Simulation summary

- amorphous multicomponent oxide with In, Ga and Zn cations in a mole ratio of 2:3:1, O atom (bonded to 2 In, 1 Ga and 1 Zn; 2.88 Å from the defect) at interstitial H (charge -1; as a hydroxyl; nearest metals Zn at 2.2 Å, In at 2.4 Å, In at 2.6 Å, In at 2.8 Å and Ga at 3.3 Å): LAK on r2SCAN geometries (remark: such values missed their lab check; a learned potential made the glass; metals trap two of the electrons, and in HSE06 such forms are almost never as stable as charge +1; the sign means little, as η is near 1) ¹⁷O quadrupolar coupling constant C_Q -2.34 MHz
- loss of one F atom from adsorbed RuOF4 to the Ru(0001) surface, leaving RuOF3* and F*, at a hydrogen precoverage of 11.8 atoms per nm², surface cell area 1.02 nm²: harmonic transition-state theory on RPBE//rev-vdW-DF2 (remark: may be too fast, as any rise to the separated fragments isn't counted) log10 of the forward rate constant in s⁻¹ at 200 °C 13.0, log10 of the forward rate constant in s⁻¹ at 300 °C 13.1, log10 of the forward rate constant in s⁻¹ at 400 °C 13.1, log10 of the reactive sticking probability at 300 °C, assuming no blocking by the layer 0.0
- Si•(O₂Si) dangling bond near the Si(001)/SiO2 boundary in interface model 2, 0.9 Å into the amorphous SiO2 from interface 1, total charge 0, reaction: Si-Cl + H2O → Si-OH + HCl: r2SCAN+rVV10 (remark: one path at one site in one model; not checked against measurements) initial-state energy E_IS referenced to the isolated neutral passivated dangling bond and H2O(g) -0.44 eV, E(TS) w.r.t. isolated passivated site (q = 0) + gas-phase H2O 0.97 eV, final-state energy E_FS measured from the neutral passivated site and gas-phase H2O at infinite separation -0.66 eV
- SiHI2–H bond-breaking step SiH2I2* → SiHI2* + H* on Si-terminated t-MoSi2(112) with 4.0 PF3 nm⁻² preadsorbed, surface cell area 1.24 nm²: r2SCAN+rVV10//rev-vdW-DF2 (remark: the same calculation in rev-vdW-DF2 missed its lab check on clean surfaces' barriers; the surface itself rearranges; the layer rearranges into a lower form than its reference; an adsorbed state may be short-lived; the layer has a lower arrangement that the search missed; the search may have missed a lower arrangement of the layer; only an estimate, as no saddle converged) reverse activation barrier from the separately adsorbed products 2.30 eV
- monoclinic (P21/c) Hf0.5Zr0.5O2 with Ba on 3.12% of the cation sites and compensating vacancies on 1.56% of the O sites, clamped to the polar phase's (111) plane at -1% biaxial strain, in its own lowest orientation, one quasi-random Zr16Hf15BaO63 cell: r2SCAN meta-GGA (remark: not checked against measurements; the monoclinic phase is strongly distorted) relative energy (polar Pca2_1 film = 0) 23.1 meV per formula unit
- isolated nickel adatom on the (110) surface of molybdenum subjected to 3% tensile biaxial strain: RPBE (remark: not checked against measurements) E_d (hopping, easiest direction) 0.371 eV
- (101)-oriented α-cristobalite SiO2 with a single-silanol surface concentration of 4.9 × 10¹⁴ cm⁻², Si atom (in a molecule with no bond to the surface; bonded to 2 H and 2 N) of intact adsorbed SiH2(NMe2)2, surface coverage 0.61 nm⁻²: HSE06 ΔSCF on r2SCAN+rVV10 geometries (remark: its lab check passed, but had no case like this) BE(Si 2p3/2) relative to E_vac of the surface prior to adsorption (single-line experimental calibration) 106.88 eV, XPS chemical shift of Si 2p3/2 from the substrate component -1.81 eV
- a single Ru adatom on Cu(100) with Sn in a quarter of its top layer: r2SCAN+rVV10 (remark: not checked against measurements; the search for paths was incomplete; a lower route may have been missed; a lower site may have been missed; the adatom is metastable, as it's lower once it enters or rearranges the surface; it may sink or react before it hops; the adatom is partly embedded, or the surface buckles under it; the added element's arrangement is assumed) E_d (hopping, easiest direction) 0.614 eV
- amorphous indium-zinc oxide (1:2 In:Zn), Zn atom (bonded to 4 O; 3.23 Å from the defect) at interstitial H (charge -1; as a hydroxyl; nearest metals Zn at 2.5 Å, Zn at 2.5 Å, In at 2.7 Å, In at 2.9 Å and Zn at 3.0 Å): r2SCAN meta-GGA (remark: such values missed their lab check; a learned potential made the glass; it may ionize in a larger cell; metals trap two of the electrons, and in HSE06 such forms are almost never as stable as charge +1; includes a lasting rearrangement of the glass) electric quadrupole interaction constant C_Q(⁶⁷Zn) -30.7 MHz, η (EFG) 0.59
- bare Ir(111) slab, surface Ir atom (bonded to 9 Ir, and to Ti of the adsorbate; 0.1 Å above the adsorbate-free surface's top heavy atom) beside the adsorbed product of the step Ti(NMe2)4 → Ti(NMe2)3* + NMe2*, surface coverage 0.98 nm⁻²: RPBE ΔSCF on r2SCAN+rVV10 geometries (remark: its lab check passed, but had no case like this; the product may have lower forms) E_B(Ir 4f7/2) (E_F = 0, calibrated to one experimental line) 60.41 eV, XPS chemical shift of Ir 4f7/2 from the substrate component -0.40 eV
- Ge(110), with one H on each top Ge atom, after adsorbing 4.4 HCl per nm², 1.36 nm² cell: r2SCAN+rVV10 (remark: a rebuilt layer, which a real surface needn't reach) mean Bader charge before the modification, lifted surface Ge bonded to 2 Cl of the added atoms 0.31 e, mean q_Bader(Ge) after modification, lifted surface Ge bonded to 2 added Cl atoms 1.26 e, bond length d_avg before modification (unbroken backbonds to Ge neighbors, lifted surface Ge coordinated to 2 added Cl) 2.431 angstrom, average length of the intact Ge–Ge back bonds after surface modification, for a lifted surface Ge bonded to 2 added Cl 2.435 angstrom
- initially bare NbN(100) with 7.7 × 10¹⁴ N cm⁻² replaced by O, removal of one surface atom as NbO2(g), 0.78 nm² surface cell: RPBE//r2SCAN+rVV10 (remark: not checked against measurements; a rebuilt layer, which a real surface needn't reach; an upper bound) lowest-energy removal cost among the sites examined, any ligands taken off the surface 5.57 eV